Computed values

Compound	System	Theory	Remark	min(a_pc, b_pc, c_pc) [Å]	Intermediate pseudocubic lattice parameter [Å]	Long-axis lattice parameter of the pseudocubic cell [Å]
Nd-substituted polar orthorhombic HfO2 with Nd on 6.25% of cation sites and 1.56% of the O sites vacant to compensate it	clamped to the polar phase's (111) plane at +2% biaxial strain, in its own lowest orientation, one quasi-random Hf30Nd2O63 cell	r²SCAN	not checked against measurements	5.100	5.129	5.321
P21/c monoclinic phase of ZrO2 with Al dopants at 12.5% of cation sites and charge-neutralizing O vacancies at 3.12% of sites	clamped to the polar phase's (111) plane at +2% biaxial strain, in its own lowest orientation, one quasi-random Zr28Al4O62 cell	GGA-PBEsol	not checked against measurements	4.917	5.121	5.322
antipolar orthorhombic (Pbca) Hf0.75Zr0.25O2 with Gd on 12.5% of the cation sites and compensating vacancies on 3.12% of the O sites	stress-free, one quasi-random Hf21Zr7Gd4O62 cell	GGA-PBEsol	not checked against measurements	5.056	5.119	5.255
charge-compensated Sc-doped tetragonal Hf0.75Zr0.25O2 (P42/nmc) with Sc on 12.5% of cation sites and vacancies on 3.12% of O sites	stress-free, one quasi-random Hf21Zr7Sc4O62 cell	r²SCAN+rVV10	not checked against measurements	5.057	5.060	5.122
non-polar orthorhombic HfO2 (space group Pbcn) co-doped with 9.38 cat.% Sc and 9.38 cat.% V	stress-free, one quasi-random Hf26Sc3V3O64 cell	r²SCAN	not checked against measurements	4.862	5.175	5.717
antipolar orthorhombic (Pbca) ZrO2 with Sc on 12.5% of the cation sites and compensating vacancies on 3.12% of the O sites	clamped to the polar phase's (001) plane at 0% biaxial strain, in its own lowest orientation, one quasi-random Zr28Sc4O62 cell	GGA-PBEsol	not checked against measurements	5.053	5.085	5.218
monoclinic P21/c Hf0.25Zr0.75O2 doped with 3.12% Si on the cation sites	stress-free, one quasi-random Zr24Hf7SiO64 cell	HSE	not checked against measurements	5.158	5.164	5.338
Mg-substituted polar orthorhombic Hf0.5Zr0.5O2 with Mg on 6.25% of cation sites and 3.12% of the O sites vacant to compensate it	clamped to the polar phase's (001) plane at -2% biaxial strain, in its own lowest orientation, one quasi-random Hf15Zr15Mg2O62 cell	r²SCAN+rVV10	not checked against measurements	4.944	5.116	5.253
polar Pca2₁ ZrO2 with anion-site N at 3.12% and charge-compensating O vacancies at 1.56% of the O sites	clamped to the polar phase's (111) plane at -2% biaxial strain, in its own lowest orientation, Zr32O61N2 cell	LDA	not checked against measurements	4.998	5.020	5.164
tetragonal (P42/nmc) HfO2 with Al on 12.5% of the cation sites and W on 6.25% of the cation sites	stress-free, one quasi-random Hf26Al4W2O64 cell	GGA-PBEsol	not checked against measurements; the tetragonal cell is distorted, and is tetragonal only on average	5.007	5.027	5.191
Ce-doped antipolar orthorhombic Pbca Hf0.5Zr0.5O2 with 12.5% of the cation sites occupied by Ce	clamped to the polar phase's (001) plane at +2% biaxial strain, in its own lowest orientation, one quasi-random Hf14Zr14Ce4O64 cell	GGA-PBEsol	not checked against measurements	4.984	5.189	5.383
P21/c monoclinic phase of ZrO2 with Pr dopants at 18.8% of cation sites and charge-neutralizing O vacancies at 4.69% of sites	stress-free, one quasi-random Zr26Pr6O61 cell	r²SCAN+rVV10	not checked against measurements	5.223	5.283	5.353
non-polar orthorhombic (Pbcn) HfO2 with Al on 6.25% of the cation sites and Nb on 6.25% of the cation sites	clamped to the polar phase's (001) plane at 0% biaxial strain, in its own lowest orientation, one quasi-random Hf28Al2Nb2O64 cell	GGA-PBEsol	not checked against measurements	4.980	5.230	5.573
non-polar orthorhombic (Pbcn) HfO2 with La on 6.25% of the cation sites, compensating vacancies on 1.56% of the O sites and uncompensated vacancies on 3.12% of the O sites	stress-free, one quasi-random Hf30La2O61 cell	r²SCAN+rVV10	not checked against measurements; an electronic state is unsure	4.955	5.208	5.672
HfO2:Gd,F (P21/c monoclinic) with 12.5% cation-site Gd and 6.25% anion-site F	stress-free, one quasi-random Hf28Gd4O60F4 cell	r²SCAN	not checked against measurements	5.189	5.215	5.352
non-polar orthorhombic (Pbcn) HfO2 with Sc on 12.5% of the cation sites and Mo on 6.25% of the cation sites	stress-free, one quasi-random Hf26Sc4Mo2O64 cell	GGA-PBEsol	not checked against measurements	4.883	5.186	5.716
zinc and molybdenum co-doped ZrO2, antipolar orthorhombic phase (Pbca), at 6.25% and 6.25% of cation sites, respectively	stress-free, one quasi-random Zr28Zn2Mo2O64 cell	r²SCAN+rVV10	not checked against measurements	5.009	5.071	5.236
Pca2₁ HfO2 with La on 6.25% and Nb on 6.25% of the cation sites	clamped to the polar phase's (001) plane at 0% biaxial strain, in its own lowest orientation, one quasi-random Hf28La2Nb2O64 cell	GGA-PBEsol	not checked against measurements	5.056	5.078	5.252
antipolar orthorhombic (Pbca) Hf0.5Zr0.5O2 with Al on 6.25% of the cation sites, Gd on 6.25% of the cation sites and compensating vacancies on 3.12% of the O sites	stress-free, one quasi-random Hf14Zr14Al2Gd2O62 cell	GGA-PBEsol	not checked against measurements	5.039	5.065	5.197
oxygen-deficient ZrO2 in the antipolar Pbca phase, with 1.56% of oxygen sites empty and no charge compensation	clamped to the polar phase's (001) plane at -2% biaxial strain, in its own lowest orientation, Zr32O63 cell	GGA-PBEsol	not checked against measurements	4.950	5.150	5.250
Sc-P co-doped m-Hf0.5Zr0.5O2 (P21/c), 9.38 cat% Sc and 9.38 cat% P	stress-free, one quasi-random Hf13Zr13Sc3P3O64 cell	r²SCAN+rVV10	not checked against measurements	5.127	5.193	5.357
tetragonal (P42/nmc) Hf0.5Zr0.5O2 co-doped with 3.12 at.% Sr and 3.12 at.% W (cation basis)	stress-free, one quasi-random Hf15Zr15SrWO64 cell	r²SCAN+rVV10	not checked against measurements	5.078	5.092	5.204
tetragonal (P42/nmc) HfO2 with S on 3.12% of the anion sites	stress-free, Hf32O62S2 cell	LDA	not checked against measurements; the tetragonal cell is distorted, and is tetragonal only on average	5.061	5.069	5.144
P21/c monoclinic phase of ZrO2 with Tb dopants at 18.8% of cation sites and charge-neutralizing O vacancies at 4.69% of sites	stress-free, one quasi-random Zr26Tb6O61 cell	r²SCAN	not checked against measurements	5.228	5.254	5.370
antipolar Pbca phase of ZrO2 with Ba substituted on 6.25% of the cation sites and 3.12% of the O sites vacant for charge compensation	clamped to the polar phase's (001) plane at -2% biaxial strain, in its own lowest orientation, one quasi-random Zr30Ba2O62 cell	r²SCAN+rVV10	not checked against measurements	4.955	5.209	5.316
Sr-Ta co-doped m-Hf0.5Zr0.5O2 (P21/c), 3.12 cat% Sr and 6.25 cat% Ta	stress-free, one quasi-random Zr15Hf14Ta2SrO64 cell	LDA	not checked against measurements	5.071	5.170	5.226
yttrium and molybdenum co-doped HfO2, antipolar orthorhombic phase (Pbca), at 6.25% and 3.12% of cation sites, respectively	stress-free, one quasi-random Hf29Y2MoO64 cell	LDA	not checked against measurements	4.963	5.014	5.185
antipolar orthorhombic (Pbca) ZrO2 with Na on 6.25% of the cation sites and compensating vacancies on 4.69% of the O sites	stress-free, one quasi-random Zr30Na2O61 cell	GGA-PBEsol	not checked against measurements	5.020	5.123	5.240
antipolar orthorhombic (Pbca) ZrO2 with N on 1.56% of the anion sites and H on 1.56% of the anion sites	stress-free, Zr32O62NH cell	LDA	not checked against measurements	4.988	5.039	5.208
centrosymmetric orthorhombic (Pbcn) HfO2 with Ce dopants on 12.5% of the metal sites	clamped to the polar phase's (111) plane at +2% biaxial strain, in its own lowest orientation, one quasi-random Hf28Ce4O64 cell	r²SCAN+rVV10	not checked against measurements	5.062	5.235	5.526
Sc-V co-doped m-HfO2 (P21/c), 6.25 cat% Sc and 6.25 cat% V	stress-free, one quasi-random Hf28Sc2V2O64 cell	HSE	not checked against measurements	5.100	5.139	5.325
Ge-doped antipolar orthorhombic Pbca Hf0.75Zr0.25O2 with 6.25% of the cation sites occupied by Ge	stress-free, one quasi-random Hf23Zr7Ge2O64 cell	LDA	not checked against measurements	4.952	4.995	5.155